First-principles data

CCSD(T)//ωB97X-D3(BJ) gives the gas-phase dissociative electron attachment e⁻ + MoCl(CO) → Mo(CO)⁻ + Cl (remark: not checked against measurements; a ground state's spin is unsure) a 0 K thermochemical threshold energy of 3.79 eV.

PBE0-D3(BJ)//ωB97X-D3(BJ) gives gas-phase HfF3⁺ production via e⁻ + HfF3(OH) → HfF3⁺ + OH + 2e⁻ (remark: not checked against measurements) a 0 K thermochemical threshold energy of 13.67 eV.

B2GP-PLYP-D3(BJ)//ωB97X-D3(BJ) predicts that the gas-phase dissociative electron attachment e⁻ + ZrCpMe3 → ZrMe3⁻ + Cp (remark: not checked against measurements) has a 0 K thermochemical threshold energy of 4.10 eV.

CCSD(T)//ωB97X-D3(BJ) predicts that the gas-phase DEA reaction POCl3 + e⁻ → PCl3⁻ + O (remark: not checked against measurements) has a 0 K thermochemical threshold energy of 3.98 eV.

ωB97M-V//ωB97X-D3(BJ) predicts that the dissociative attachment process e + RhCl(CO)3 → Cl⁻ + Rh(CO)3 in the gas phase (remark: not checked against measurements) has a 0 K thermochemical threshold energy of 0.12 eV.

B2GP-PLYP-D3(BJ)//ωB97X-D3(BJ) predicts that the OsO2F⁺ + F + 2e⁻ channel in electron ionization of gaseous OsO2F2 (remark: not checked against measurements) has a 0 K thermochemical threshold energy of 13.41 eV.

CCSD(T)//ωB97X-D3(BJ) gives the gas-phase dissociative ionization e⁻ + AlMe(O2CH) → Al(O2CH) + CH3⁺ + 2 e⁻ (remark: not checked against measurements) a 0 K thermochemical threshold energy of 11.63 eV.

B2GP-PLYP-D3(BJ)//ωB97X-D3(BJ) predicts that the gas-phase dissociative electron attachment e⁻ + Nb(NtBu)Cl3 → Nb(NtBu)Cl2 + Cl⁻ (remark: not checked against measurements) has a 0 K thermochemical threshold energy of 1.19 eV.

CCSD(T)//ωB97X-D3(BJ) gives the MoBr2⁺ + Cl + 2e⁻ channel in electron ionization of gaseous MoClBr2 (remark: not checked against measurements) a 0 K thermochemical threshold energy of 12.32 eV.

r2SCAN-D4//ωB97X-D3(BJ) predicts that the gas-phase ion-pair formation e⁻ + ZrCl2(OiPr) → ZrCl(OiPr)⁺ + Cl⁻ + e⁻ (remark: not checked against measurements) has a 0 K thermochemical threshold energy of 8.08 eV.

B2GP-PLYP-D3(BJ)//ωB97X-D3(BJ) gives the electron-impact fragmentation of CF3CF=CH2 gas into the cation CH2CFCF2⁺ and the atomic anion F⁻ (parent molecule: 2,3,3,3-tetrafluoropropene) (remark: not checked against measurements) a 0 K thermochemical threshold energy of 9.59 eV.

r2SCAN-D4//ωB97X-D3(BJ) predicts that the gas-phase dissociative ionization e⁻ + TaCpCl4 → TaCl4⁺ + Cp + 2 e⁻ (remark: not checked against measurements) has a 0 K thermochemical threshold energy of 9.76 eV.

B2GP-PLYP-D3(BJ)//ωB97X-D3(BJ) gives the gas-phase dipolar dissociation e⁻ + Ir(SiH3)(CO)2 → Ir(CO)2⁻ + SiH3⁺ + e⁻ (remark: not checked against measurements) a 0 K thermochemical threshold energy of 8.67 eV.

CCSD(T)//ωB97X-D3(BJ) gives the gas-phase dipolar dissociation e⁻ + GaH3(OH2) → GaH3⁻ + H2O⁺ + e⁻ (remark: not checked against measurements) a 0 K thermochemical threshold energy of 12.71 eV.

CCSD(T)//ωB97X-D3(BJ) gives the gas-phase dissociative ionization e⁻ + AlMe2(SMe) → AlMe(SMe) + CH3⁺ + 2 e⁻ (remark: not checked against measurements) a 0 K thermochemical threshold energy of 13.31 eV.

B2GP-PLYP-D3(BJ)//ωB97X-D3(BJ) predicts that the electron-induced heterolytic cleavage TaOF → TaO⁺ + F⁻ in the gas phase (remark: not checked against measurements) has a 0 K thermochemical threshold energy of 10.37 eV.